First-principles data

| Compound | Symmetry | System | Theory | Remark | Result |
|---|---|---|---|---|---|
| MnMgOSe | Pm, No. 6 | - | PBEsol | doubtful: it includes the strain energy of another functional's geometry | formation energy from the elements -1.23 eV/atom |
| CuPt-ordered GaInSb2 | - | under uniaxial strain of +2% in the [0001] direction, other dimensions fixed | PBE+D3(BJ) | - | strain energy 3.309 meV/atom; longitudinal stress in uniaxial tension (+) or compression (−) 1.671 GPa |